{"compound": "hydroxylated α-cristobalite SiO2(101) (single silanols, 4.9 OH/nm²)", "system": "band of the twist of CH2 bonded to two C (the higher in wavenumber of 2 such; one mode per cell) at the reacting site after the step O-H* + SiMe3(NC4H8) → O-SiMe2(NC4H8)* + CH4, 1.6 nm² cell", "method": "DFT-PBEsol", "remark": "not checked against measurements; the product may have lower forms", "IR band intensity per simulation cell (electric field along the surface normal) [km/mol]": 12}